crystal, system, functional, remark, harmonic wave number of the lowest-energy mode in the band [cm-1], harmonic wavenumber of the highest mode in the band [cm-1], harmonic vibrational frequency for an electric field normal to the surface [cm-1], "band position (harmonic, electric vector parallel to the surface) [cm-1]"
OH-terminated α-cristobalite SiO2(101) with 4.9 single Si-OH groups per nm², "band of the umbrella of CH3 bonded to C (2 modes per cell) at the reacting site after the step O-SiMe3* + AlMe2(OiPr) → O-AlMe(OiPr)* + SiMe4 (earlier: SiMe3(NMe2) binds at O-H and loses NMe2 as HNMe2), supercell cross-section 1.6 nm²", r²SCAN+rVV10, such values missed their lab check in r2SCAN+rVV10; the product may have lower forms, 1383, 1400, 1386, 1392